{"formula": "EuH2", "sg": "Pnma", "case": "(010) surface, 3.6 Å film", "xc": "r2SCAN", "maximum spin magnetic moment on a single atom [μB]": 6.565}
{"formula": "FeRuZrSc", "sg": "No. 216", "case": "(110) surface plane, 6.7 Å thin film", "xc": "HSE06", "average DOS within approximately ±0.2 eV of the Fermi level [states/eV per atom]": 0.403, "spin polarisation in the vicinity of the Fermi level [%]": -3.17, "maximum spin magnetic moment on a single atom [μB]": 2.739}
{"formula": "IrMnCrSi", "sg": "No. 216", "case": "(110) surface plane, 6.2 Å thin film", "xc": "SevenNet-0 (machine-learned potential)", "γ_surf [J/m²]": 1.49}
{"formula": "Cr2NiO4", "sg": "No. 141", "case": "Pt-on-Ni substitution, on 1 of 4 sublattice sites", "xc": "PBEsol", "remark": "doubtful", "cell length a [angstrom]": 5.871, "c lattice constant [angstrom]": 8.282, "per-atom volume change ΔV/V0 [%]": 3.154}
{"formula": "PrNaS2", "sg": "No. 166", "xc": "r2SCAN+rVV10", "calculated band gap Eg [eV]": 0.00}
{"formula": "GaCu3Au3", "sg": "No. 176", "case": "(0001) surface plane, 6.7 Å thin film", "xc": "PBEsol", "γ_surf [J/m²]": 1.09}
{"formula": "Ga2CuBa", "sg": "No. 63", "case": "(001) surface plane, 10.6 Å thin film", "xc": "r2SCAN", "work function [eV]": 2.94}
{"formula": "wolframite-type TaScO4", "case": "Mn-on-Ta substitution, on 1 of 8 sublattice sites", "xc": "evGW0@r2SCAN", "calculated max. energy gap near EF [eV]": 2.243, "calculated E_gap (HOMO-LUMO) [eV]": 1.624}
{"formula": "PtPd5", "sg": "C2/m", "case": "(100) surface, 6.7 Å film", "xc": "HSE06", "remark": "doubtful: it includes the strain energy of another functional's geometry", "γ_surf [J/m²]": 1.40}
{"formula": "AlCoLa2O6", "sg": "No. 148", "xc": "HISS", "calculated band gap Eg [eV]": 5.10}
{"formula": "Cr4WHf", "sg": "No. 216", "case": "Cu-on-Cr substitution, on 1 of 16 sublattice sites", "xc": "BLYP", "remark": "doubtful: it includes the strain energy of another functional's geometry", "substitution energy [eV]": 0.62}
{"formula": "Pd3Se2", "sg": "No. 63", "case": "(100) surface plane, 3.6 Å thin film", "xc": "r2SCAN+SOC", "average DOS within approximately ±0.2 eV of the Fermi level [states/eV per atom]": 0.401}